| formula | symmetry | method | result |
|---|---|---|---|
| Co2Fe6VO8(PO4)3 | Pm | r2SCAN+U | ρ_calc 4.20 g/cm³; signed distance to the hull of all other phases (positive above) 16 meV atom⁻¹ |
| Na3FeMo2O9 | R3m | r2SCAN+U | magnetic moment 0.0 Bohr magnetons per atom |